Formula	Symmetry	Method	Remark	net spin moment [μB per atom]
CsSrBr₂Cl	P4₂/mcm, No. 132	r²SCAN+rVV10	-	0.00
CsNiClF₂	Ama2, No. 40	r²SCAN+U+rVV10	the magnetic order is undecided	0.40
MgCuBe	P4122	DFT-r2SCAN	-	0.00
AlTi₄N₃	P6₃/mmc, No. 194	DFT-PBE	-	0.00
Sm3Bi	Pm-3m	DFT-r2SCAN	4f moments left out	0.10
hexagonal Ni2In	P63/mmc	DFT-r2SCAN	-	0.00
LaMgCu₂	R3̄m, No. 166	DFT-r2SCAN	-	0.00
Y₂Ti₂O₅Se₂	I4/mmm, No. 139	DFT-HSE06	-	0.00